{"compound": "half-Heusler RhSbTi", "method": "r2SCAN", "wavenumber of the lowest-lying optical phonon at the Brillouin zone centre (negative if imaginary) [cm^-1]": 206.6, "isotropic average of the lattice thermal conductivity tensor at room temperature [W/m-K]": 22.10, "isotropic average of the lattice thermal conductivity tensor at room temperature in the absence of isotopic disorder [W/m-K]": 22.49}